First-principles data

Mg<sub>16</sub>Sn<sub>8</sub>Ge<sub>8</sub>BiP<sub>31</sub> (P1) by r2SCANh → calculated E<sub>g</sub> (with SOC) 2.00 eV, theoretical density 3.38 g cm⁻³, energy relative to competing phases 23 meV per atom
Mg<sub>4</sub>Cd<sub>8</sub>Zn<sub>4</sub>Te<sub>15</sub>Se (P1) by HSEsol → calculated E<sub>g</sub> (with SOC) 1.72 eV, theoretical density 5.32 g cm⁻³, energy relative to competing phases 20 meV per atom
Ca<sub>8</sub>Ta<sub>11</sub>SbO<sub>38</sub> (P2) by r2SCANh → calculated E<sub>g</sub> (with SOC) 4.35 eV, theoretical density 6.39 g cm⁻³, energy relative to competing phases 118 meV per atom
TlGa<sub>7</sub>Al<sub>24</sub>N<sub>32</sub> (Cm) by r2SCANh → calculated E<sub>g</sub> (with SOC) 4.28 eV, theoretical density 4.32 g cm⁻³, energy relative to competing phases 48 meV per atom
PbMg<sub>7</sub>Al<sub>8</sub>O<sub>8</sub>N<sub>8</sub> (P1) by HSE06 hybrid DFT → calculated E<sub>g</sub> (with SOC) 3.63 eV, theoretical density 3.77 g cm⁻³, energy relative to competing phases 155 meV per atom
Cu16Ga15SbTe16S16 (P1) by r2SCANh → calculated E<sub>g</sub> (with SOC) 1.52 eV, theoretical density 5.39 g cm⁻³, energy relative to competing phases 54 meV per atom
Zn<sub>8</sub>ZrSn<sub>15</sub>O<sub>40</sub> (Cm) by r2SCANh → calculated E<sub>g</sub> (with SOC) 2.78 eV, theoretical density 6.07 g cm⁻³, energy relative to competing phases 89 meV per atom
Ag<sub>40</sub>InSb<sub>7</sub>S<sub>32</sub> (Cm) by r2SCANh → calculated E<sub>g</sub> (with SOC) 1.50 eV, theoretical density 6.09 g cm⁻³, energy relative to competing phases 21 meV per atom